With HSE, we obtain for electrons trapped by the film itself in amorphous SiNO (atomic ratio Si:N:O = 36.4:18.2:45.5) (site average) (remark: this method missed its lab check in oxides; a learned potential made the glass; HSE06 spreads holes too much in silica) a vertical charge transition level above the VBM, charge -1 to 0 of 1.94 eV, a vertical trap depth below the conduction band edge for q = -1 → 0 of 3.51 eV, a vertical charge transition level above the VBM, charge -2 to -1 of 2.16 eV and a vertical trap depth below the conduction band edge for q = -2 → -1 of 3.21 eV.
Calculations on amorphous silicon strontium oxide (Sr/(Si+Sr) = 0.09) with r2SCAN+rVV10 (remark: a learned potential made the glass; this method failed its lab check; its conductivities tend to be low) yield an Allen-Feldman thermal conductivity at 300 K of 0.845 W/(m·K) and a thermal diffusivity coefficient at 300 K of 0.496 mm²/s.
Calculations on amorphous Si70B19Zr11 oxynitride with 12% N with r²SCAN (remark: a learned potential made the glass) yield a static dielectric constant of 4.997.
Calculations on amorphous GaZnOx (Ga:Zn = 74:26) with r2SCAN+rVV10 (remark: a learned potential made the glass) yield a mass density (ρ) of 5.282 g/cm³, a Young modulus of 105.727 GPa, a ⟨CN_cation⟩ of 4.449, a mean nearest-neighbour bond distance of 1.911 angstrom and a ΔEf of -1.905 eV atom⁻¹.
With r2SCAN+rVV10, we obtain for amorphous Sn58In31Ge11 oxide (remark: a learned potential made the glass; this method failed its lab check; its conductivities tend to be low) an Allen-Feldman thermal conductivity at 600 K of 0.882 W/(m·K).
With r2SCAN+rVV10, we obtain for amorphous indium aluminum zinc oxide (Al/(In+Al+Zn) = 0.13, Zn/(In+Al+Zn) = 0.07) (remark: a learned potential made the glass) a clamped-ion relative permittivity of 4.33 and a static dielectric constant of 15.7.
With r2SCAN+rVV10, we obtain for amorphous Si0.893C0.107:H (25 at.% H, mass density 2.216 g cm⁻³) (remark: a learned potential made the glass; the alloy has partly unmixed) a phonon heat capacity Cv(500 K) in the harmonic approximation of 0.980 kJ/(kg K) and a phonon heat capacity Cv(600 K) in the harmonic approximation of 1.03 kJ/(kg K).
With r2SCAN+rVV10, we obtain for amorphous Hf-Ba-O-N (cation ratio Hf:Ba = 73:27, N/(N+O) = 0.49) (remark: a learned potential made the glass) a mass density (ρ) of 8.20 g/cm³.
With r2SCAN+rVV10, we obtain for amorphous Si70Al30 oxynitride with 15% N (remark: a learned potential made the glass) a κ_min (Cahill-Pohl, 300 K) of 1.2 W/(m·K), a high-temperature minimum thermal conductivity (Cahill model) of 1.5 W/(m·K), a compressional wave velocity of 7.03 km s⁻¹ and a shear wave speed of 4.06 km s⁻¹.
Calculations on amorphous Sn39Ga22Zn22Al17 oxide with r2SCAN+rVV10 (remark: a learned potential made the glass) yield a phonon heat capacity Cv(100 K) in the harmonic approximation of 0.182 kJ/(kg K), a phonon heat capacity Cv(150 K) in the harmonic approximation of 0.276 kJ/(kg K), a phonon heat capacity Cv(200 K) in the harmonic approximation of 0.351 kJ/(kg K), a phonon heat capacity Cv(250 K) in the harmonic approximation of 0.408 kJ/(kg K), a phonon heat capacity Cv(300 K) in the harmonic approximation of 0.450 kJ/(kg K) and a phonon heat capacity Cv(400 K) in the harmonic approximation of 0.506 kJ/(kg K).
With r2SCAN+D3, we obtain for amorphous Ge–Si–Te–S (38 at.% Ge, 16 at.% Si, 16.6 at.% Te and 29.4 at.% S) (remark: a learned potential made the glass) a formation energy E_f of -0.133 eV atom⁻¹.
With r2SCAN+rVV10, we obtain for amorphous Sb–Se (48 at.% Sb and 52 at.% Se) (remark: a learned potential made the glass) a phonon heat capacity Cv(100 K) in the harmonic approximation of 0.196 kJ/(kg K), a phonon heat capacity Cv(150 K) in the harmonic approximation of 0.222 kJ/(kg K), a phonon heat capacity Cv(200 K) in the harmonic approximation of 0.234 kJ/(kg K), a phonon heat capacity Cv(250 K) in the harmonic approximation of 0.239 kJ/(kg K), a phonon heat capacity Cv(300 K) in the harmonic approximation of 0.243 kJ/(kg K) and a phonon heat capacity Cv(400 K) in the harmonic approximation of 0.246 kJ/(kg K).